r2SCAN + SOC gives cubic YPtSb (F-43m) (remark: The undoped crystal's own electrons and holes change the coefficient by 10 μV/K or more up to 10¹⁸ per cm³ at 600 K and up to 10¹⁹ at 900 K, and the second set's often at heavier doping and lower temperature too. Those values hang on the gap, and on giving electrons and holes the same relaxation time. HSE06 gives these bands a gap of 0.58 eV) an intrinsic Seebeck coefficient at 300 K of -227 uV/K, an intrinsic Seebeck coefficient at 600 K of 25 uV/K and an intrinsic Seebeck coefficient at 900 K of 50 uV/K.